With r2SCAN, we obtain for RuFeIrSi (F-43m) a formation energy per atom of -0.44 eV per atom. With r2SCAN+D3(BJ), we obtain for neutral V_{As} (site 1 of 7) in monoclinic AlGa2In4As7 (Cm, no. 8) (42-atom supercell) (remark: doubtful: the moment doesn't fit the electron count, so bands are partly filled on this k-mesh) a net spin magnetic moment per cell of 0.875 μ_B and a largest single-site spin moment (m_max) of 0.094 μ_B.